Computed values

- MgZr5Zn6 [Immm]: r2SCAN perceptual lightness L* 79, colour parameter a* 0.00, CIELAB b* 2, C* 2
- Sn5As4S [I4/mmm]: r2SCAN perceptual lightness L* 87, colour parameter a* -2, CIELAB b* -1, C* 2
- CoRhSi [P4/nmm]: r2SCAN perceptual lightness L* 74, colour parameter a* 2, CIELAB b* -2, C* 3
- AgTa2S4 [P3m1]: r²SCAN+rVV10 perceptual lightness L* 60, colour parameter a* 2, CIELAB b* -10, C* 10
- TmHg3 [P63/mmc]: r2SCAN perceptual lightness L* 86, colour parameter a* 3, CIELAB b* 5, C* 6
- Ba2AgAu3Al4 [P-4m2]: r2SCAN perceptual lightness L* 84, colour parameter a* -2, CIELAB b* 4, C* 5
- ScIr2Zn [P4/mmm]: r2SCAN perceptual lightness L* 78, colour parameter a* 5, CIELAB b* 9, C* 10
- ZrCu4Ga [F-43m]: r2SCAN perceptual lightness L* 87, colour parameter a* 0.00, CIELAB b* 7, C* 7
- Y2Zn3Ga5 [Ibam]: r2SCAN perceptual lightness L* 82, colour parameter a* -2, CIELAB b* 1, C* 2
- Au2HfAl [P63/mmc]: r2SCAN perceptual lightness L* 75, colour parameter a* -1, CIELAB b* 4, C* 4
- CaPd12Bi3 [P4/mmm]: r2SCAN perceptual lightness L* 84, colour parameter a* 0.00, CIELAB b* 1, C* 1
- HoZnIn [P63/mmc]: r2SCAN perceptual lightness L* 71, colour parameter a* 6, CIELAB b* -1, C* 6
- YAu4Zn2 [I4/mmm]: r2SCAN perceptual lightness L* 81, colour parameter a* 0.00, CIELAB b* 5, C* 5
- Ag2InAl2 [P4/mbm]: r2SCAN perceptual lightness L* 92, colour parameter a* -1, CIELAB b* 0.00, C* 1
- Mg4Pt3Ag [R-3m]: r2SCAN perceptual lightness L* 86, colour parameter a* -1, CIELAB b* 0.00, C* 1
- MgPd2P [Pnma]: r2SCAN perceptual lightness L* 74, colour parameter a* 0.00, CIELAB b* 3, C* 3